DFT results

| crystal | functional | remark | result |
|---|---|---|---|
| the reaction SiH3CH3* → CH3* + SiH3* on Co/Si-terminated CoSi(100) | rev-vdW-DF2 | it probably has a faster way to split | carbon-silicon distance in the activated complex (bond being broken) 2.98 angstrom; modulus of the imaginary harmonic frequency of the transition structure on a rigid slab 539 1/cm; net adsorbate charge at the transition state from Bader analysis -0.51 e; ΔE_ZPE‡ for the forward reaction -0.04 eV |
| the reaction SiCHCH2* → CH2CH* + Si* on Cu(111) | rev-vdW-DF2 | the saddle has no imaginary mode on a rigid slab | carbon-silicon distance in the activated complex (bond being broken) 3.18 angstrom; net adsorbate charge at the transition state from Bader analysis -0.04 e; ΔE_ZPE‡ for the forward reaction -0.05 eV |
| reaction SiHCH₃* → CH₃* + SiH* on Ni-terminated δ-Ni₂Si(100) (axes b < a < c) | rev-vdW-DF2 | - | carbon-silicon distance in the activated complex (bond being broken) 2.71 angstrom; modulus of the imaginary harmonic frequency of the transition structure on a rigid slab 92 1/cm; net adsorbate charge at the transition state from Bader analysis 0.26 e; ΔE_ZPE‡ for the forward reaction -0.06 eV |
| SiCH₃* + H* → CH₄* + Si* on the silicon-terminated (101̄2) surface of NbSi₂ | rev-vdW-DF2 | - | carbon-silicon distance in the activated complex (bond being broken) 2.14 angstrom; r(C···H) of the newly forming bond in the transition structure 1.40 angstrom; modulus of the imaginary harmonic frequency of the transition structure on a rigid slab 1371 1/cm; net adsorbate charge at the transition state from Bader analysis -0.09 e; ΔE_ZPE‡ for the forward reaction -0.10 eV |
| reaction SiC* → C* + Si* on Si-terminated TaSi2(10-12) | rev-vdW-DF2 | the saddle has no imaginary mode on a rigid slab; the surface itself rearranges | carbon-silicon distance in the activated complex (bond being broken) 2.62 angstrom; net adsorbate charge at the transition state from Bader analysis -1.61 e; ΔE_ZPE‡ for the forward reaction -0.04 eV |
| the reaction SiICH3* → CH3* + SiI* on Si-terminated tetragonal MoSi2(112) | rev-vdW-DF2 | the surface itself rearranges | carbon-silicon distance in the activated complex (bond being broken) 2.14 angstrom; modulus of the imaginary harmonic frequency of the transition structure on a rigid slab 141 1/cm; net adsorbate charge at the transition state from Bader analysis -0.31 e; ΔE_ZPE‡ for the forward reaction -0.05 eV |
| fragmentation of adsorbed SiF₂CH₃ into CH₃ and SiF₂ adspecies on Si-terminated Mo₃Si(110) | rev-vdW-DF2 | - | carbon-silicon distance in the activated complex (bond being broken) 2.17 angstrom; modulus of the imaginary harmonic frequency of the transition structure on a rigid slab 173 1/cm; net adsorbate charge at the transition state from Bader analysis -0.43 e; ΔE_ZPE‡ for the forward reaction -0.03 eV |
| SiFCH₃* → CH₃* + SiF* reaction on silicon-terminated PtSi(011) (axes b < a < c) | rev-vdW-DF2 | - | carbon-silicon distance in the activated complex (bond being broken) 2.19 angstrom; modulus of the imaginary harmonic frequency of the transition structure on a rigid slab 227 1/cm; net adsorbate charge at the transition state from Bader analysis 0.10 e; ΔE_ZPE‡ for the forward reaction -0.04 eV |